Task: estimate the PBEsol+DMFT at 600 K with a fixed double counting, paramagnetic result for VRuAs (P-62m) (double counting: fixed, bands: pbesol, kelvin: 600).
Answer: band gap of the paramagnetic state from DMFT 0.0 eV, DMFT mass renormalization 2.31, linear specific-heat coefficient γ (DMFT, per f.u.) 36.8 mJ/(mol K²), maximum persistent local magnetic moment along one axis in the paramagnetic state (DMFT) 1.22 μB and maximum instantaneous local moment along a single axis (DMFT) 2.20 μB

Task: estimate the r2SCAN+DMFT at 600 K with a fixed double counting, paramagnetic result for Ti15MnC10 (R3m) (double counting: fixed, bands: r2scan, kelvin: 600).
Answer: band gap of the paramagnetic state from DMFT 0.0 eV, DMFT mass renormalization 1.40, DMFT persistent local moment 1.12 μB and DMFT instantaneous local magnetic moment 2.35 μB

Q: What does PBEsol+DMFT at 600 K with a fixed double counting, paramagnetic give for InVMo2Se6 (P3m1) (double counting: fixed, bands: pbesol, kelvin: 600)?
A: The band gap of the paramagnetic state from DMFT is 0.0 eV, the DMFT mass renormalization is 1.50, the linear specific-heat coefficient γ (DMFT, per f.u.) is 8.1 mJ/(mol K²), the maximum persistent local magnetic moment along one axis in the paramagnetic state (DMFT) is 0.70 μB and the maximum instantaneous local moment along a single axis (DMFT) is 2.01 μB.

Q: What does PBEsol+DMFT at 600 K with a fixed double counting, paramagnetic give for TiC8 (P6/mmm) (double counting: fixed, bands: pbesol, kelvin: 600)?
A: The band gap of the paramagnetic state from DMFT is 0.0 eV, the DMFT mass renormalization is 2.99, the linear specific-heat coefficient γ (DMFT, per f.u.) is 24.0 mJ/(mol K²), the maximum persistent local magnetic moment along one axis in the paramagnetic state (DMFT) is 1.04 μB and the maximum instantaneous local moment along a single axis (DMFT) is 1.78 μB.

Q: What does r2SCAN+DMFT at 600 K with a fixed double counting, paramagnetic give for Mo2CrB6 (R-3m) (double counting: fixed, bands: r2scan, kelvin: 600)?
A: The band gap of the paramagnetic state from DMFT is 0.0 eV, the maximum persistent local magnetic moment along one axis in the paramagnetic state (DMFT) is 1.04 μB and the maximum instantaneous local moment along a single axis (DMFT) is 2.17 μB.

Q: What does PBEsol+DMFT at 600 K with a fixed double counting, paramagnetic give for Cr4S5 (Cmcm) (double counting: fixed, bands: pbesol, kelvin: 600)?
A: The band gap of the paramagnetic state from DMFT is 0.0 eV, the maximum persistent local magnetic moment along one axis in the paramagnetic state (DMFT) is 3.99 μB and the maximum instantaneous local moment along a single axis (DMFT) is 4.10 μB.

Q: What does r2SCAN+DMFT at 600 K with a fixed double counting, paramagnetic give for Ti3Co2NiCuIn (Pmm2) (double counting: fixed, bands: r2scan, kelvin: 600)?
A: The band gap of the paramagnetic state from DMFT is 0.0 eV, the DMFT mass renormalization is 1.46, the linear specific-heat coefficient γ (DMFT, per f.u.) is 28.3 mJ/(mol K²), the maximum persistent local magnetic moment along one axis in the paramagnetic state (DMFT) is 0.41 μB and the maximum instantaneous local moment along a single axis (DMFT) is 1.61 μB.

Task: estimate the r2SCAN+DMFT at 600 K with a fixed double counting, paramagnetic result for WRu3 (P63/mmc).
Answer: band gap of the paramagnetic state from DMFT 0.0 eV, DMFT mass renormalization 1.10, linear specific-heat coefficient γ (DMFT, per f.u.) 10.2 mJ/(mol K²), maximum instantaneous local moment along a single axis (DMFT) 1.52 μB and maximum persistent local magnetic moment along one axis in the paramagnetic state (DMFT) 0.09 μB

Task: estimate the r2SCAN+DMFT at 600 K with a fixed double counting, paramagnetic result for Li2Co2Rh2Ga5 (Cmcm) (double counting: fixed, bands: r2scan, kelvin: 600).
Answer: band gap of the paramagnetic state from DMFT 0.0 eV, maximum persistent local magnetic moment along one axis in the paramagnetic state (DMFT) 0.63 μB and maximum instantaneous local moment along a single axis (DMFT) 1.53 μB

Q: What does r2SCAN+DMFT at 600 K with a fixed double counting, paramagnetic give for LuFeC (P42/mmc) (double counting: fixed, bands: r2scan, kelvin: 600)?
A: The band gap of the paramagnetic state from DMFT is 0.0 eV, the maximum persistent local magnetic moment along one axis in the paramagnetic state (DMFT) is 0.92 μB and the maximum instantaneous local moment along a single axis (DMFT) is 1.91 μB.

Q: What does PBEsol+DMFT at 600 K with a fixed double counting, paramagnetic give for LuYCo2C2 (Pmmm)?
A: The band gap of the paramagnetic state from DMFT is 0.0 eV, the DMFT mass renormalization is 2.23, the linear specific-heat coefficient γ (DMFT, per f.u.) is 34.3 mJ/(mol K²), the maximum instantaneous local moment along a single axis (DMFT) is 1.54 μB and the maximum persistent local magnetic moment along one axis in the paramagnetic state (DMFT) is 0.65 μB.

Q: What does r2SCAN+DMFT at 600 K with U = 5 eV, J = 0.64 eV and a fixed double counting, paramagnetic give for MoMnRh6 (P-6m2) (u: 5.0, j: 0.64, double counting: fixed, bands: r2scan, kelvin: 600)?
A: The band gap of the paramagnetic state from DMFT is 0.0 eV, the maximum persistent local magnetic moment along one axis in the paramagnetic state (DMFT) is 2.51 μB and the maximum instantaneous local moment along a single axis (DMFT) is 3.05 μB.

Task: estimate the r2SCAN+DMFT at 600 K with a fixed double counting, paramagnetic result for La6FeRu (P21/m) (double counting: fixed, bands: r2scan, kelvin: 600).
Answer: band gap of the paramagnetic state from DMFT 0.0 eV, DMFT mass renormalization 1.11, linear specific-heat coefficient γ (DMFT, per f.u.) 19.7 mJ/(mol K²), maximum persistent local magnetic moment along one axis in the paramagnetic state (DMFT) 0.37 μB and maximum instantaneous local moment along a single axis (DMFT) 1.83 μB

Task: estimate the PBEsol+DMFT at 600 K with a fixed double counting, paramagnetic result for manganese mononitride (F-43m) (double counting: fixed, bands: pbesol, kelvin: 600).
Answer: band gap of the paramagnetic state from DMFT 0.0 eV, DMFT persistent local moment 2.56 μB and maximum instantaneous local moment along a single axis (DMFT) 3.08 μB

Task: estimate the PBEsol+DMFT at 600 K with a fixed double counting, paramagnetic result for CsTi3Bi3 (Immm) (double counting: fixed, bands: pbesol, kelvin: 600).
Answer: band gap of the paramagnetic state from DMFT 0.0 eV, DMFT mass renormalization 1.73, linear specific-heat coefficient γ (DMFT, per f.u.) 57.5 mJ/(mol K²), maximum persistent local magnetic moment along one axis in the paramagnetic state (DMFT) 0.89 μB and maximum instantaneous local moment along a single axis (DMFT) 1.80 μB

Task: estimate the r2SCAN+DMFT at 600 K with no U on the anions, paramagnetic result for K2SrTc2O5F2 (I4/mmm) (double counting: following, kelvin: 600).
Answer: band gap of the paramagnetic state from DMFT 0.0 eV, maximum persistent local magnetic moment along one axis in the paramagnetic state (DMFT) 0.56 μB and maximum instantaneous local moment along a single axis (DMFT) 1.74 μB